When Pd5S2 (C2/c, monoclinic) is calculated with PET-OMAD-S (machine-learned potential), the mean atomic volume is 14.7 Å³/atom.